Computed values

With optB88-vdW, we obtain for TiIrGe (11-20) in P-6m2 (4.2 Å film) (remark: doubtful: it includes the strain energy of another functional's geometry) an E_surf of 1.90 J m-2.
Calculations on Ba2Sr2SO3 in I4/mmm with DFT-PBEsol yield a CBM effective mass of 0.47 mₑ.
With WC, we obtain for Ga2Al5N7 in C2/m a theoretical largest E_g near the Fermi energy of 2.925 eV and a theoretical HOMO-LUMO gap of 2.925 eV.
With HSEsol, we obtain for the (100) surface of BaSn2Ge2 in I4/mmm (7.4 Å film) (remark: doubtful) an electronic DOS in a window of about ±0.2 eV centered on the Fermi energy of 0.415 states/eV per atom.
With HSE12s, we obtain for a (101) film of Ti3RuZn2 (about 9 Å thick ({310} on the underlying cubic axes), with Hf for the outermost Ti) a magnetic moment per atom of 0.17 Bohr magnetons per atom.
Calculations on K2AuBr5 in C2/m with mBEEF (remark: doubtful) yield a harmonic mean of the directional hole effective masses of 0.483 mₑ.
With DFT-HSE06, we obtain for the (010) surface of LaRh6In5 in Cmmm (6.8 Å film) (remark: doubtful) an electronic DOS in a window of about ±0.2 eV centered on the Fermi energy of 0.538 states/eV per atom.
With AM05, we obtain for CoNiSnSb in Pmma an electronic DOS in a window of about ±0.4 eV centered on the Fermi energy of 0.694 states/eV per atom.
With r2SCAN+rVV10, we obtain for SrCuMnTe3 (010) in P21/m (8.3 Å film) an electronic DOS in a window of about ±0.2 eV centered on the Fermi energy of 0.317 states/eV per atom, a spin polarization near the Fermi level of 96.00 % and a maximum site-projected spin moment of 4.241 μ_B.
Calculations on the point defect Al_As (q = 0) in In3AlP2As2 in C2 (32-atom cell, from the pure elements) with DFT-r2SCAN (remark: doubtful) yield an energy of formation of 2.99 eV.
With DFT-r2SCAN, we obtain for PdNi4Cu4 (001) in I4/mmm (7.1 Å film) a ⟨d_NN⟩ of 2.426 Å, a slab thickness between the outermost nuclei of 5.593 Å and a smallest interatomic separation of 2.362 Å.
With r2SCAN+rVV10, we obtain for the point defect V_Fe (q = 0) in FeGaAl in I4mm (27-atom cell, from the pure elements) an energy of formation of 1.15 eV.
Calculations on the point defect N_i (q = 0) in TiMoSi in Pnma (24-atom cell) with vdW-DF-C09 yield an electronic DOS in a window of about ±0.4 eV centered on the Fermi energy of 0.564 states/eV per atom.
With PET-OMat-S (machine-learned potential), we obtain for MnIr5 in P2/m a G_Hill of 177.4 GPa, a Hill Young's modulus E_H of 424.4 GPa, a ν_H of 0.196, a longitudinal wave speed c_L in a polycrystal of 4.873 km s⁻¹, a transverse elastic wave velocity in the polycrystal of 2.997 km s⁻¹ and a Debye temperature from elastic constants of 406.3 K.
With DFT-PBEsol, we obtain for NbZn15Se16 in I-43m (remark: doubtful) a maximum site-projected spin moment of 0.692 μ_B.
Calculations on Ba4Ni4SiGe7 in Cm with DFT-PBEsol yield an average distance from Ge to its 3 nearest neighbors of 2.496 Å and an average distance from Si to its 3 nearest neighbors of 2.466 Å.
Calculations on the point defect N_O (next to 2 Ni) in Y2Ni2O7 in Fd-3m (1 in 28) with r2SCAN+rVV10 yield a theoretical largest E_g near the Fermi energy of 0.784 eV and a theoretical HOMO-LUMO gap of 0.784 eV.
With DFT (LDA), we obtain for the point defect B_Ga (site 2 of 4) in Ga4Al2AsSb5 in P1 (1 in 12) (remark: doubtful: the k-points may have missed a band edge, or a crossing of bands) a theoretical HOMO-LUMO gap of 0.049 eV.
Calculations on Sc2PdCu in Fm-3m with HSE12 yield an electronic DOS in a window of about ±0.4 eV centered on the Fermi energy of 0.503 states/eV per atom.
With r2SCAN+rVV10, we obtain for La substituting for Y in Y2CoS2Te2O14 in P-1 (1 in 4) a cell spin magnetic moment of 6 μ_B and a maximum site-projected spin moment of 2.644 μ_B.
With HISS, we obtain for Sc2V2O7 in C2/m (remark: doubtful: the cells may differ in a second way, such as a distortion that only some of them made, so their differences needn't come from the stated change) a theoretical E_gap of 1.63 eV.
Calculations on the point defect P_Te in Y2Se2Te in Immm (1 in 7) with vdW-DF-C09 (remark: doubtful: it includes the strain energy of another functional's geometry) yield an energy of substitution of 1.69 eV.
Calculations on FeCuSb2Te2 in Pmc21 with DFT-r2SCAN (remark: not the ground state) yield a magnetic moment per atom of 0.49 Bohr magnetons per atom.
Calculations on the point defect Fe_Co (q = 0) (site 2 of 2) in Fe5Co3 in P4/mmm (32-atom cell) with DFT-PBEsol yield an electronic DOS in a window of about ±0.4 eV centered on the Fermi energy of 0.684 states/eV per atom, a spin polarization near the Fermi level of -23.01 %, a cell spin magnetic moment of 73.02 μ_B and a maximum site-projected spin moment of 2.704 μ_B.
Calculations on Ru2Cu3Al5 in C2/m with DFT-HSE06 yield a theoretical E_gap of 0.00 eV.
Calculations on the point defect V_Nb (q = 0) (site 1 of 3) in Nb3Mo5CN7 in Pm (32-atom cell) with DFT-r2SCAN yield an electronic DOS in a window of about ±0.4 eV centered on the Fermi energy of 0.298 states/eV per atom.
Calculations on PtNi2Al3 (10-10) in P-3m1 (3.6 Å film) with DFT-HSE06 yield a theoretical E_gap of 0.00 eV.
With DFT-PBEsol, we obtain for CoNi5 in P2/m a magnetic moment per atom of 0.79 Bohr magnetons per atom.
Calculations on the point defect Co_i (q = 0) in CoPtF6 in P-31c (48-atom cell, from the pure elements) with DFT-PBEsol yield an energy of formation of 1.26 eV.
With M06-SX, we obtain for Ra2ZrO4 in I4/mmm a theoretical largest E_g near the Fermi energy of 4.884 eV and a theoretical HOMO-LUMO gap of 4.884 eV.
Calculations on Ca2MoN3 in P-1 with vdW-DF-C09 (remark: doubtful) yield a harmonic mean of the directional hole effective masses of 1.448 mₑ.
With DFT-r2SCAN, we obtain for Sc2RuAgC in P4/mmm an electronic DOS in a window of about ±0.4 eV centered on the Fermi energy of 0.502 states/eV per atom.